With PBEsol on r²SCAN+rVV10 geometries, we obtain for a vacuum-separated Hf$_{0.5}$Zr$_{0.5}$O$_2$ (001) slab containing 6 cation planes and constructed from the non-centrosymmetric orthorhombic structure (space group Pca2_1) (polar axis c, Hf and Zr in alternate planes, 1×2 cell, with 2 × (OH⁻ added on the positive face and H⁺ added on the negative face), doped with 1 Ti for Hf per 53 Å² cell, dopants in the middle layers) (remark: not checked against measurements) a solution energy relative to rutile TiO$_2$ and monoclinic HfO$_2$ of 0.195 eV per Ti.